Computed values

compound & symmetry & case & method & remark & average lateral strain [%] \\
\hline
ZrWN2 & P-6m2 & +3% uniaxial strain along [0001] & PBE & - & -0.620 \\
HfZrVTe6 & P3m1 & +4.5% [1-100] uniaxial strain & PBE+D3(BJ) & - & -1.032 \\
In2Te5 & I4/m & +2.25% [001] uniaxial strain & PBEsol & - & -0.363 \\
Mn3Co6Ga2Sn & P-3m1 & -3.6% [0001] uniaxial strain & PBEsol & - & 0.820 \\
W2Se3Te & P3m1 & +1.2% uniaxial strain along [1-100] & rev-vdW-DF2 & - & -0.221 \\
AgLiTaNbO6 & R3 & +2% [0001] uniaxial strain & PBE & - & -0.488 \\
GaAl2Sb3 & I-4m2 & +1% [001] uniaxial strain & PBEsol & - & -0.325 \\
Ru3Ir2Co & P-3m1 & -1.5% [0001] uniaxial strain & PBEsol & - & 0.276 \\
TaGe2 & P6_222 & +3% [0001] uniaxial strain & PBEsol & - & -0.547 \\
Ni2H & R-3m & +0.5% uniaxial strain along [0001] & PBE & - & -0.148 \\
CuAu-ordered In0.5Ga0.5Sb & - & -1% [110] uniaxial strain & PBEsol & - & 0.354 \\
ordered W0.5Mo0.5Ru3 & P-6m2 & -0.75% [1-100] uniaxial strain & PBE & - & 0.179 \\
TiCoSi & P-62m & +1.5% [0001] uniaxial strain & PBEsol & - & -0.471 \\
Cd6Se5Te & R3 & +2% [0001] uniaxial strain & PBEsol & - & -0.626 \\
kesterite Cu2ZnSnS4 & - & -2% [001] uniaxial strain & PBEsol & - & 0.796 \\
CdZnS2 & P3m1 & -3.6% uniaxial strain along [0001] & PBEsol & - & 1.207 \\
L11 CoPt & R-3m & -1.5% uniaxial strain along [0001] & PBEsol & - & 0.359 \\
ordered Hg0.5Zn0.5S & P6_3mc & +1.5% [1-100] uniaxial strain & r2SCAN & - & -0.492 \\
Li2CrF6 & P4_2/mnm & +0.5% [001] uniaxial strain & PBEsol & - & -0.103 \\
Er2CuAl3 & R-3m & -1.6% uniaxial strain along [0001] & LDA & - & 0.349 \\
MnFe2Ni & P4/mmm & -1% [001] uniaxial strain & LDA & doubtful & 0.326 \\
Ba2CaReS6 & I4/m & -2% uniaxial strain along [001] & PBEsol & - & 0.722 \\
ordered In0.25Ga0.25Al0.5N & P3m1 & +3% [0001] uniaxial strain & PBE & - & -0.573 \\
LiNbO3-type MgSiO3 & - & -2.4% [1-100] uniaxial strain & PBEsol & - & 0.637 \\